Simulation summary

Formula  Space group  System  Functional  Energy relative to the unstrained cell [meV/atom]  Mean in-plane stress, positive in tension [GPa]
cadmium cyanamide  R-3m, #166  -1% isotropic strain within the (0001) plane  r2SCAN  1.120  -1.382